Computed values

According to r²SCAN, BaBiCuF7 (P2/c) has a crystal density of 6.20 g/cm3 and an atomization energy per atom of 4.30 eV per atom.
According to r²SCAN, O3PbRe (Imma) has a crystal density of 11.50 g/cm3, a formation energy with respect to competing phases of 107 meV atom⁻¹ and an atomization energy per atom of 5.16 eV per atom.
According to r²SCAN, O2PtZn (Pc) has a crystal density of 10.09 g/cm3, a formation energy with respect to competing phases of 81 meV atom⁻¹, an atomization energy per atom of 4.21 eV per atom and a total DOS at the Fermi energy of 0.08 per eV per atom.
According to r2SCAN+rVV10, PbSnTe3Yb (P3m1) has a crystal density of 7.51 g/cm3 and an atomization energy per atom of 3.56 eV per atom.